Calculated properties

- monoclinic zirconium(IV) oxide, Sr$_\text{Zr}$–Ga$_\text{Zr}$ complex, charge -3, atom: Sr with 7 O at 2.30 to 2.54 Å, part of the defect: r²SCAN ΔSCF (remark: such values missed their lab check, which had only other elements) Sr 3d core-level binding energy shift relative to substitutional Sr on the Zr site in charge state -2 0.14 eV, initial-state term of ΔE$_B$(Sr 3d) (reference: Sr on the Zr site, defect charge -2) 0.12 eV, final-state screening term in ΔE$_B$(Sr 3d) relative to Sr_Zr(q = -2) 0.02 eV
- ordered Hf$_{0.5}$Zr$_{0.5}$O$_2$ (space group Pc), Sr$_\text{Hf}$–La$_\text{Zr}$ complex, polar orthorhombic phase, Hf and Zr in alternate (001) planes, charge -1, atom: Sr with 7 O at 2.31 to 2.50 Å, part of the defect: HSE06 ΔSCF on r²SCAN geometries (remark: such values missed their lab check, which had only other elements) Sr 3d core-level binding energy shift relative to substitutional Sr on the Hf site in charge state -2 0.68 eV